crystal; symmetry; method; remark; result
monoclinic barium iridate; C2/m, monoclinic; r²SCAN; has imaginary modes; maximum imaginary frequency in the phonon spectrum (given as negative) -48 cm-1
In2HfF6; P-3m1, trigonal; r2SCAN+rVV10; has imaginary modes; "maximum imaginary frequency in the phonon spectrum (given as negative) -24 cm-1; maximum phonon frequency 632 cm-1"
α-HC(NH2)2SnI3; Amm2; r²SCAN; has imaginary modes; "maximum imaginary frequency in the phonon spectrum (given as negative) -153 cm-1; maximum phonon frequency 3633 cm-1; highest LO phonon frequency at Γ 3633 cm-1"
calcium orthostannate; Cmce, orthorhombic; r²SCAN; has imaginary modes; "maximum imaginary frequency in the phonon spectrum (given as negative) -141 cm-1; maximum phonon frequency 754 cm-1"
Sr2MnTeO6; I4/m, tetragonal; r2SCAN+U; has imaginary modes; "maximum imaginary frequency in the phonon spectrum (given as negative) -43 cm-1; maximum phonon frequency 721 cm-1; highest LO phonon frequency at Γ 709 cm-1"
Cs2Ga2As2O7; Imm2; r²SCAN; has imaginary modes; "maximum imaginary frequency in the phonon spectrum (given as negative) -41 cm-1; maximum phonon frequency 840 cm-1; highest LO phonon frequency at Γ 840 cm-1"
AgAuF3; Pmmn, orthorhombic; r²SCAN; has imaginary modes; maximum imaginary frequency in the phonon spectrum (given as negative) -45 cm-1
CaGaNbO5; C2/c, monoclinic; r²SCAN; has imaginary modes; "maximum imaginary frequency in the phonon spectrum (given as negative) -78 cm-1; maximum phonon frequency 889 cm-1"
Fe2Al5; P63/mmc, hexagonal; r²SCAN; has imaginary modes; maximum imaginary frequency in the phonon spectrum (given as negative) -36 cm-1
Ba3CuTa2O9; C2/m; r²SCAN; has imaginary modes; "maximum imaginary frequency in the phonon spectrum (given as negative) -26 cm-1; maximum phonon frequency 823 cm-1; highest LO phonon frequency at Γ 816 cm-1"
BaCa2ZnF8; P-1, triclinic; r²SCAN; has imaginary modes; "maximum imaginary frequency in the phonon spectrum (given as negative) -94 cm-1; maximum phonon frequency 535 cm-1; highest LO phonon frequency at Γ 535 cm-1"
NiTeF2; R-3m, rhombohedral; r2SCAN+U+rVV10; has imaginary modes; maximum imaginary frequency in the phonon spectrum (given as negative) -72 cm-1